Computed values

formula & theory & remark & result \\
\hline
Im-3m Fe(110) on I-42d CuInTe2(110) & r2SCAN+rVV10 with HSE06 band edges & this method failed a lab check: a barrier's change between two metals on one substrate & electron barrier height 0.179 eV; hole barrier height 0.652 eV \\
P63/mmc Li3P(0001) on C2/c BiVO4(010) & r2SCAN+rVV10 with HSE06 band edges & - & barrier height for holes going from Li3P to BiVO4 2.51 eV; barrier height for electrons going from BiVO4 to Li3P 0.656 eV \\
Fm-3m Co(100) on P4/mmm CoPt(001) & r2SCAN+rVV10 & - & work of separation 4.75 J m-2; d_min (film–substrate) 2.31 Å; contact potential difference V_CPD 0.147 eV \\
orthorhombic BaB2Se6(001)/orthorhombic GeSe(001) & r2SCAN+rVV10 with HSE06 band edges & - & barrier height for holes going from BaB2Se6 to GeSe -0.985 eV; barrier height for electrons going from GeSe to BaB2Se6 0.274 eV \\